Simulation summary

When CoAg6Cu5 in Immm is calculated with PET-OMat-S (machine-learned potential), the enthalpy of formation is 0.18 eV/atom.

We ran TM on Ti2ZrNbO8 in P422 and found that its magnetization M is 0.08 μB/atom.

We ran PBEsol on SnPtCoU2 in Pmc21 and found that its enthalpy of formation is -0.29 eV/atom.

We ran SCAN on CdGa2 in I4/mmm (remark: doubtful: it includes the strain energy of another functional's geometry) and found that its enthalpy of formation is 0.13 eV/atom.

We ran HISS+SOC on Al4Ta2Sc in I4/mmm and found that its theoretical E_gap is 0.00 eV.

When PtNiAl2 in I-4m2 is calculated with HSE03, the N(E) within ~0.2 eV of E_F is 0.184 states/eV per atom, the mean Fermi velocity ⟨v_F⟩ is 9.706 10⁵ m/s and the E − E(Fm-3m) is 60.76 meV per atom.

When PbZnY in P63/mmc is calculated with TM (remark: doubtful: it includes the strain energy of another functional's geometry), the enthalpy of formation is -0.43 eV/atom.

When IrCr2 in Cmcm is calculated with r2SCAN, the cell parameter a is 2.669 angstrom, the unit-cell parameter b is 13.76 angstrom, the cell length c is 4.095 angstrom, the D_calc is 13.08 g/cm^3, the nearest-neighbor distance averaged over all atoms is 2.509 angstrom and the shortest Cr–X distance (X in the first shell) is 2.471 angstrom.

We ran LDA on NiPdScCd in F-43m and found that its N(E) within ~0.2 eV of E_F is 0.634 states/eV per atom and its mean Fermi velocity ⟨v_F⟩ is 5.373 10⁵ m/s.

When ZrNbCN in Pmma (+0.5% biaxial strain in the (001) plane) is calculated with LDA, the N(E) within ~0.2 eV of E_F is 0.254 states/eV per atom.

We ran PET-OMat-S (machine-learned potential) on Zn2Au3Cu3Ba8 in Fmm2 (100% unlike-species pairs, Fmm2 ordering) and found that its enthalpy of formation is -0.33 eV/atom.

When VSiC2 in P3m1 (ε = +1% along [11-20], all other strain components zero) is calculated with HSE12s, the theoretical E_gap is 0.00 eV.

We ran PBEsol on Pb2Ru2LaSr in P4mm and found that its G_Hill is 24.36 GPa, its Hill Young's modulus E_H is 63.99 GPa, its C11 is 117.8 GPa, its C12 is 53.34 GPa, its C13 is 29.74 GPa and its C33 is 75.45 GPa.

We ran HSE06 on Y4AsP2Se in P2/m and found that its theoretical E_gap is 0.00 eV.

We ran PET-OMat-S (machine-learned potential) on antiperovskite AlLu3C and found that its compression modulus is 87 GPa.

We ran r2SCAN on cesium tetrafluoromanganate(II) in I4/mmm and found that its magnetization M is 0.00 μB/atom.